Within DFT (r2SCAN), interstitial H in ZrSiO4 in I41/amd (charge +1, C1 symmetry, local vibrational mode: the 3rd highest of 4, a bend or wag of H across its bond to O, in a phonon gap) is found to have a proportion of the vibrational mode's kinetic energy localised on the hydrogen of the defect of 0.67, a squared amplitude of the normalised mass-weighted eigenvector on one O atom at a distance of 1.00 Å from the defect H of 0.11, a fractional contribution to the mode kinetic energy from an O atom in the neighbourhood of the defect of 0.03 and an angle between the c axis and the displacement of the defect H atom of 31 °.
the gas-phase dissociative ionization e⁻ + Mo(vtms)(CO)5 → Mo(CO)5⁺ + SiMe3(vinyl) + 2 e⁻ (vtms: vinyltrimethylsilane) was studied in ωB97M-V//ωB97X-D3(BJ) (remark: not checked against measurements; far from the other functionals), where its E_th (thermochemical, 0 K) equals 9.11 eV.
Ce-alloyed polar Pca2₁ ZrO₂ with Ce on 12.5% of cation sites ((001) film at -2% biaxial strain, one quasi-random Zr28Ce4O64 cell, uniform polarization reversal with the polar and spacer layers swapping roles) was studied in DFT (r2SCAN) (remark: not checked against measurements), where its polarization reversal barrier equals 25.6 meV per formula unit, its energy of the polarization-reversed state with respect to the starting state, for a fixed dopant arrangement equals 6.6 meV per formula unit and its half the switched polarization along c equals 51.7 μC/cm2.
interstitial O near the interface of amorphous SiO2 on amorphous InGaZnO4 (model 2) (6.3 Å into the amorphous InGaZnO4 from interface 2, bonded to 1 Ga + 1 In + 1 Zn at charge +2, bonded to 1 Ga + 1 In + 1 Zn at charge -2) was studied in hybrid DFT (HSE06) (remark: one site in one model; shallow levels aren't counted; the defect moves or rebonds away from this site; its depth differs with its charge), where its stable charge state at the VBM of amorphous InGaZnO₄ equals 2 e and its charge state of lowest formation energy at the conduction band minimum of amorphous InGaZnO₄ equals -2 e.
a slab model of the orthorhombic Pca21 HfO₂ (011) surface (free-standing, 8 cation layers) (polar axis c, with 1 × (O replaced by 2 F) on each face per 37 Å² cell) was studied in r2SCAN+rVV10 (remark: not checked against measurements; includes the effect of the field from its faces' net charge; the bare film is only metastable; it may have no barrier to the lower form; only metastable), where its reaction energy relative to the bare film per O replaced by 2 F, consuming HF and releasing H₂O (negative if favorable) equals -3.103 eV.
Within DD-PBE0 on HSE06 geometries, a Si substitutional on Al paired with an Al vacancy (Si_Al–V_Al) in 2H-aluminium nitride (charge -1, spin 1/2, about C1 symmetry, nucleus: Si with 4 N at 1.68 to 1.81 Å, part of the defect, 5.02 Å from the atom with the most spin) (remark: the isotropic part lacks core polarization) is found to have a ²⁹Si a_iso of -0.37 MHz and an anisotropic part b of the silicon-29 hyperfine interaction (where A∥ = a + 2b) of -0.15 MHz.
Within HSE06 on r2SCAN geometries, a Ga atom (bonded to 4 O; 3.60 Å from the defect) at an O vacancy holding one H (charge +1; as H on metal; the missing O was bonded to 4 In; nearest metals In at 2.2 Å, In at 2.2 Å, In at 2.5 Å, In at 2.6 Å and Ga at 3.6 Å) in amorphous In-Ga-O with In:Ga = 2:1 (remark: such values missed their lab check; a learned potential made the glass) is found to have a nuclear quadrupole coupling constant C_Q of ⁷¹Ga of 8.8 MHz.
A freestanding 0.62 nm (111) film of NiSi₂ (nickel disilicide) in Fm3̄m, #225 (6 atomic layers, both faces Si-terminated and cut 0.78 Å above the next Ni layer, with 8 H atoms/nm² adsorbed in an ordered layer on the top face, 300 K, current along [10-1]) was studied in DFT (r2SCAN) (remark: not checked against measurements; magnetic here, unlike the bulk, perhaps spuriously), where its Sharvin conductance per unit width equals 4.63 G₀/nm, its ballistic Landauer conductance per cross-sectional area G/A equals 0.578 ×10¹⁵ S/m² and its (σ/τ)/(σ/τ)_bulk at equal constant τ equals 1.02.